First-principles data

KNa2YCl6 (#146), (0001)-plane biaxial strain: -1.5% by DFT-HSE06 -> strain normal to the (0001) plane 1.488 %
SiGe (P-4m2), +1% biaxial strain in the (100) plane by DFT-PBEsol -> calculated band gap 0.25 eV; vs lab value: Si0.5Ge0.5 (alloy, amorphous): optical gap 1.43 eV (film, hydrogenated a-Si,Ge:H, about 50 at.% Ge, magnetron sputtered, Tauc plot)
γ-Ti3O5 (C2/c), +3% shear strain between [010] and [100] by DFT-PBEsol (remark: doubtful: the average over energy may be far from the value at the Fermi level itself, and can even change the other way) -> density of states within about 0.4 eV of the Fermi level 0.702 states/eV per atom
Fe2CoPt3 (#10) by optB88-vdW+SOC -> net magnetic moment 1.45 μB/atom